First-principles data

With r2SCAN, we obtain for interstitial antimony (Sb<sub>i</sub>) diffusion in hexagonal titanium aluminum nitride (Ti<sub>2</sub>AlN) (space group P6<sub>3</sub>/mmc) a local magnetic moment on Sb in the transition state of 0 Bohr magnetons, a defect relaxation volume in the saddle-point configuration of 18.7 Å3, a shortest Sb-Al interatomic distance at the saddle point of 2.53 Å and a shortest Sb-Ti interatomic distance at the saddle point of 2.64 Å.